Simulation summary

When the reaction N-H* + Ru(EtCp)(dmpd) → N-Ru(dmpd)* + EtCpH (Ru(EtCp)(dmpd) = (2,4-dimethylpentadienyl)(ethylcyclopentadienyl)ruthenium) on a-Si₃N₄ with 4.3 NH₂/nm² and 4.3 NH/nm² (1.16 nm² surface unit cell, gas-phase pressure of 10 Pa) is calculated with transition-state theory on ωB97M-V//r2SCAN+rVV10 (remark: r2SCAN+rVV10 missed its lab check on sticking probabilities; crowded by its periodic images; its edge-sharing tetrahedra may be unusually reactive; one patch of a glass that a learned potential made; the slab has a lower form; with estimated vibrations), the log10 of the rate constant of the reaction from the adsorbed state in s⁻¹ (250 °C) is -11.6.
When the reaction Hf(OtBu)4 → Hf(OtBu)3* + OtBu* (Hf(OtBu)4 = tetrakis(tert-butoxo)hafnium) at a full inhibitor layer of ethanol (bound by EtOH → C2H5O* + ½ H2; 5.7 per nm²), less one molecule per cell, on clean Ru(0001) (1.57 nm² surface unit cell, gas-phase pressure of 10 Pa) is calculated with transition-state theory on optB88-vdW//r2SCAN+rVV10 (remark: not checked against measurements; from a constrained structure, not a true saddle; the inhibitors move aside, over an unknown barrier; with estimated vibrations), the log10 of the rate constant of the reaction from the adsorbed state in s⁻¹ (250 °C) is -20.7.
When the reaction O-H* + Ru(cymene)(chd) → O-Ru(chd)(cymene·H)* (Ru(cymene)(chd) = (1,3-cyclohexadiene)(p-cymene)ruthenium) at a full inhibitor layer of bis(dimethylamino)dimethylsilane (bound by SiMe2(NMe2)2 + H* → SiC4H12N* + C2H7N; 2.1 per nm²), less one molecule per cell, on amorphous SiO₂ with 4.1 OH per 100 Å² of surface (1.45 nm² surface unit cell, gas-phase pressure of 10 Pa) is calculated with transition-state theory on rev-vdW-DF2//r2SCAN+rVV10 (remark: not checked against measurements; one patch of a glass that a learned potential made; the reference layer relaxed to a lower form; the slab has a lower form; with estimated vibrations), the log10 of the rate constant of the reaction from the adsorbed state in s⁻¹ (250 °C) is -4.9.
We ran transition-state theory on optB88-vdW//r2SCAN+rVV10 on the reaction MoCl5 → MoCl4* + Cl* at a full inhibitor layer of dichlorodimethylsilane (bound by SiMe2Cl2 + H* → SiC2H6Cl* + HCl; 3.6 per nm²), less one molecule per cell, on amorphous Al₂O₃ with 7.2 OH per 100 Å² of surface (1.11 nm² surface unit cell, gas-phase pressure of 10 Pa) (remark: not checked against measurements; one patch of a glass that a learned potential made; the slab has a lower form; with estimated vibrations) and found that its log10 of the rate constant of the reaction from the adsorbed state in s⁻¹ (400 °C) is 0.6.
We ran transition-state theory on optB88-vdW//r2SCAN+rVV10 on the reaction [C8H20NSi]* + Hf(NMe2)4 → NMe2* + [C8H20NSi]Hf(NMe2)3* (Hf(NMe2)4 = tetrakis(dimethylamido)hafnium) at a full inhibitor layer of butyl(dimethylamino)dimethylsilane (bound by SiMe2(nBu)(NMe2) → SiC8H20N* + ½ H2; 1.3 per nm²) on clean Cu(111) (1.48 nm² surface unit cell, gas-phase pressure of 10 Pa) (remark: not checked against measurements; from a constrained structure, not a true saddle; with estimated vibrations) and found that its log10 of the rate constant of the reaction from the adsorbed state in s⁻¹ (250 °C) is -10.8.
When the reaction Mo(NtBu)2(NMe2)2 → Mo(NtBu)2(NMe2)* + NMe2* (Mo(NtBu)2(NMe2)2 = bis(tert-butylimido)bis(dimethylamido)molybdenum) at a full inhibitor layer of bis(dimethylamino)dimethylsilane (bound by SiMe2(NMe2)2 → SiC6H17N2* + ½ H2; 2.0 per nm²) on clean Mo(110) (1.54 nm² surface unit cell, gas-phase pressure of 10 Pa) is calculated with transition-state theory on optB88-vdW//r2SCAN+rVV10 (remark: not checked against measurements; a higher saddle may lie on the way; an unconfirmed saddle; the inhibitors move aside, over an unknown barrier; with estimated vibrations), the log10 of the rate constant of the reaction from the adsorbed state in s⁻¹ (250 °C) is -23.7.
When the reaction O-H* + Ru(EtCp)(dmpd) → O-Ru(dmpd)* + EtCpH (Ru(EtCp)(dmpd) = (2,4-dimethylpentadienyl)(ethylcyclopentadienyl)ruthenium) on amorphous HfO2 with 6.7 OH per nm² (1.19 nm² cell, gas at 10 Pa) is calculated with transition-state theory on optB88-vdW//r2SCAN+rVV10 (remark: r2SCAN+rVV10 missed its lab check on sticking probabilities; crowded by its periodic images; one patch of a glass that a learned potential made; with estimated vibrations), the log10 of the rate constant of the reaction from the adsorbed state in s⁻¹ (250 °C) is -6.2.
When the reaction [C5H13O2Si]* + Ru(tmm)(CO)3 → [C5H13O2Si]Ru(tmm)(CO)2* + CO (Ru(tmm)(CO)3 = tricarbonyl(trimethylenemethane)ruthenium) at a full inhibitor layer of trimethoxy(propyl)silane (bound by Si(nPr)(OMe)3 + H* → SiC5H13O2* + CH4O; 2.3 per nm²) on m-ZrO₂(1̄11) hydroxylated with 4.5 bridging OH nm⁻² (1.33 nm² surface unit cell, gas-phase pressure of 10 Pa) is calculated with transition-state theory on HSE06-D3(BJ)//r2SCAN+rVV10 (remark: not checked against measurements; from a constrained structure, not a true saddle; with estimated vibrations), the log10 of the rate constant of the reaction from the adsorbed state in s⁻¹ (250 °C) is -31.4.
When the reaction Mo(PhEt)2 → Mo(PhEt)* + PhEt* (Mo(PhEt)2 = bis(ethylbenzene)molybdenum) at a full inhibitor layer of pyridine (bound by pyridine → C5H4N* + ½ H2; 4.5 per nm²), less one molecule per cell, on pristine TiN(100) (1.78 nm² surface unit cell, gas-phase pressure of 10 Pa) is calculated with transition-state theory on rev-vdW-DF2//r2SCAN+rVV10 (remark: not checked against measurements; from a constrained structure, not a true saddle; with estimated vibrations), the log10 of the rate constant of the reaction from the adsorbed state in s⁻¹ (250 °C) is -37.9.
When the reaction HfCp(OMe)3 → Hf(C5H5)(OMe)2* + OMe* (HfCp(OMe)3 = (cyclopentadienyl)trimethoxohafnium) at a full inhibitor layer of (dimethylamino)trimethylsilane (bound by SiMe3(NMe2) → SiC5H14N* + ½ H2; 2.0 per nm²) on clean W(110) (1.48 nm² surface unit cell, gas-phase pressure of 10 Pa) is calculated with transition-state theory on optB88-vdW//r2SCAN+rVV10 (remark: not checked against measurements; from a constrained structure, not a true saddle; its electronic state is in doubt; the inhibitors move aside, over an unknown barrier; with estimated vibrations), the log10 of the rate constant of the reaction from the adsorbed state in s⁻¹ (250 °C) is -11.1.